We ran HSE06 on C26H20N6 in P-1, triclinic and found that its calculated minimum direct band gap is 1.74 eV and its calculated energy gap including spin-orbit interaction is 1.71 eV.
When TaNiSr4O8 in Cmmm, orthorhombic is calculated with r2SCAN+U, the nearest-neighbour bond length d(Ni–O) is 1.95 angstrom, the nearest-neighbour bond length d(Ta–O) is 1.95 angstrom and the nearest-neighbour bond length d(Sr–O) is 2.44 angstrom.
When Mn2Ta Laves phase is calculated with r2SCAN, the Fermi-level DOS including spin-orbit effects is 0.78 per eV per atom and the cohesive energy including spin-orbit coupling is 4.76 eV atom⁻¹.
When Ga3Ru2Ca in P6/mmm, hexagonal is calculated with r2SCAN, the magnetic moment is 0.00 μ_B/atom.